First-principles data

Q: What does PBEsol give for Mo2Ti2CN (No. 65)?
A: The E_form is -0.78 eV per atom.

Q: What does PBEsol+D3(BJ) give for CdSnO2 (No. 11)?
A: The E_form is -1.16 eV per atom.

Q: What does PBEsol give for L12 PtFe3?
A: The E_form is -0.04 eV per atom.

Q: What does PBEsol give for ZrAl2O5 (No. 63)?
A: The E_form is -3.20 eV per atom.

Task: estimate the PW91 result for Fe2PtNi (P3m1) (remark: doubtful: it includes the strain energy of another functional's geometry).
Answer: E_form 0.02 eV per atom

Task: estimate the PET-OMat-S (machine-learned potential) result for TiGe (No. 225).
Answer: E_form -0.48 eV per atom

Q: What does PBEsol give for VGaCu2Se4 (No. 82)?
A: The E_form is -0.37 eV per atom.

Task: estimate the revPBE result for Cd2SSe (Cm) (Cm order with 44% unlike pairs) (remark: doubtful: it includes the strain energy of another functional's geometry).
Answer: E_form -0.61 eV per atom

Q: What does revTPSS give for Ge7C (No. 156) (remark: doubtful: it includes the strain energy of another functional's geometry)?
A: The E_form is 0.33 eV per atom.

Task: estimate the SevenNet-0 (machine-learned potential) result for VW3S4Se4 (No. 187) (remark: doubtful: it includes the strain energy of another functional's geometry).
Answer: E_form -0.71 eV per atom

Q: What does LDA give for YNa5Se2S2 (No. 4) (remark: doubtful: it includes the strain energy of another functional's geometry)?
A: The E_form is -1.32 eV per atom.

Q: What does RPBE give for ordered Ge0.25Sn0.75O2 (No. 143)?
A: The E_form is -1.12 eV per atom.

Q: What does PBEsol give for KLaTi2O6 (Pmm2) (remark: doubtful: it includes the strain energy of another functional's geometry)?
A: The E_form is -3.18 eV per atom.

Q: What does PBEsol give for a sheet of copper(I) bromide?
A: The E_form is -0.35 eV per atom.

Q: What does TPSS give for PtWSe2Te2 (Pm) (remark: doubtful: it includes the strain energy of another functional's geometry)?
A: The E_form is -0.14 eV per atom.

Task: estimate the PBE+D3(BJ) result for Ta2WPtSe8 (P3m1).
Answer: E_form -0.51 eV per atom

Q: What does PBE give for ZnSn3S2Se2 (No. 139)?
A: The E_form is -0.36 eV per atom.

Task: estimate the LDA result for PbSi4C3Ge2 (No. 156) (remark: doubtful: it includes the strain energy of another functional's geometry).
Answer: E_form 0.14 eV per atom

Task: estimate the PBE+U result for VLiC2O6 (No. 148).
Answer: E_form -2.15 eV per atom

Q: What does PBE give for Mn2AsCl (P-6m2)?
A: The E_form is -0.25 eV per atom.

Q: What does PBE give for TaNb3O8 (P2/m) (remark: doubtful: it includes the strain energy of another functional's geometry)?
A: The E_form is -2.27 eV per atom.

Task: estimate the SevenNet-0 (machine-learned potential) result for CuAlO2 (R-3m).
Answer: E_form -1.86 eV per atom

Task: estimate the PBE result for In6Sb5Bi (No. 115).
Answer: E_form -0.10 eV per atom

Task: estimate the RPBE result for InGa5N6 (Cm) (remark: doubtful: it includes the strain energy of another functional's geometry).
Answer: E_form -0.21 eV per atom